Computed values

1. Ca<sub>8</sub>Cu<sub>2</sub>Au in #8, gold-197 Mössbauer spectra: r²SCAN nuclear quadrupole splitting of Au -1.02 mm/s, electric field gradient V<sub>zz</sub> at Au -9.52 ×10²¹ V/m², (V<sub>xx</sub> − V<sub>yy</sub>)/V<sub>zz</sub> at the Au site 0.20
2. Ag<sub>3</sub>AuF<sub>12</sub> in #2, gold-197 Mössbauer spectra: r²SCAN nuclear quadrupole splitting of Au -0.69 mm/s, electric field gradient V<sub>zz</sub> at Au -6.23 ×10²¹ V/m², (V<sub>xx</sub> − V<sub>yy</sub>)/V<sub>zz</sub> at the Au site 0.55
3. BaIrCuAl5 in Imm2, 193Ir Mössbauer spectrum: r²SCAN nuclear quadrupole splitting of Ir -0.64 mm/s, electric field gradient V<sub>zz</sub> at Ir -4.02 ×10²¹ V/m², (V<sub>xx</sub> − V<sub>yy</sub>)/V<sub>zz</sub> at the Ir site 0.47
4. CuAu in Pmma, 197Au Mössbauer spectrum: r²SCAN nuclear quadrupole splitting of Au -0.72 mm/s, electric field gradient V<sub>zz</sub> at Au -6.79 ×10²¹ V/m², (V<sub>xx</sub> − V<sub>yy</sub>)/V<sub>zz</sub> at the Au site 0.09
5. YPd<sub>2</sub>Au<sub>4</sub> in #139, gold-197 Mössbauer spectra: r²SCAN nuclear quadrupole splitting of Au 2.35 mm/s, electric field gradient V<sub>zz</sub> at Au 20.3 ×10²¹ V/m², (V<sub>xx</sub> − V<sub>yy</sub>)/V<sub>zz</sub> at the Au site 0.76
6. TiMnCo<sub>2</sub>Ir<sub>2</sub>Ga<sub>2</sub> in #115, iridium-193 Mössbauer spectra: r²SCAN nuclear quadrupole splitting of Ir -1.00 mm/s, electric field gradient V<sub>zz</sub> at Ir -6.14 ×10²¹ V/m², (V<sub>xx</sub> − V<sub>yy</sub>)/V<sub>zz</sub> at the Ir site 0.61
7. IrPdSn2 in Pmc21, 193Ir Mössbauer spectrum: r²SCAN nuclear quadrupole splitting of Ir -2.66 mm/s, electric field gradient V<sub>zz</sub> at Ir -17.0 ×10²¹ V/m², (V<sub>xx</sub> − V<sub>yy</sub>)/V<sub>zz</sub> at the Ir site 0.34
8. Sr<sub>2</sub>Au<sub>3</sub>In<sub>6</sub> in #189, gold-197 Mössbauer spectra: r²SCAN nuclear quadrupole splitting of Au -1.19 mm/s, electric field gradient V<sub>zz</sub> at Au -10.0 ×10²¹ V/m², (V<sub>xx</sub> − V<sub>yy</sub>)/V<sub>zz</sub> at the Au site 0.87